triclinic Cs2RbBi3Te2SSe3 (#1)
functional: r²SCAN
ΔHf: -0.83 eV/atom

rhombohedral BaPdGe2 (#166)
functional: r²SCAN
ΔHf: -0.67 eV/atom

TiHfTaGe6 (P2)
functional: r²SCAN
ΔHf: -0.34 eV/atom

orthorhombic ScPO4 (scandium phosphate) (#65)
functional: WC
ΔHf: -2.51 eV/atom

orthorhombic LaRhPt (#74)
functional: r2SCAN+SOC
ΔHf: -0.97 eV/atom

monoclinic Ag2GeSeTe (#11)
functional: SevenNet-0 (machine-learned potential)
ΔHf: -0.09 eV/atom

MoRhP (P-62m)
functional: revTPSS
ΔHf: -0.65 eV/atom

monoclinic Pt2AuCu2 (#12)
functional: r²SCAN
ΔHf: -0.07 eV/atom